LaTiTaO6 (space group Pna21) was studied in r²SCAN shifted to the HSE06 gap, where its a-axis refractive index at 589 nm equals 2.21, its RI at 589 nm (along b) equals 2.21 and its RI at 589 nm (along c) equals 2.31.
Mn4Co2CaO12 (space group #5) was studied in r²SCAN+U+rVV10 shifted to the HSE06 gap, where its photon energy at which the direct absorption coefficient reaches 1 μm⁻¹ equals 3.56 eV, its computed onset energy in excess of the band gap Eg equals 0.22 eV, its photon energy at which the direct absorption coefficient reaches 10 μm⁻¹ equals 3.85 eV, its direct optical absorption coefficient α at λ = 589 nm equals 0.00 per μm and its photovoltaic efficiency limit of a 0.5 μm film from direct optical transitions equals 1.0 %.
Sr2InGa (space group P21/m) was studied in r2SCAN, where its C46 equals -1.2 GPa.
Fe3Ge (space group #223) was studied in r2SCAN, where its interband contribution to ε2 at 3 eV equals 12 and its interband contribution to ε2 at 5 eV equals 6.5.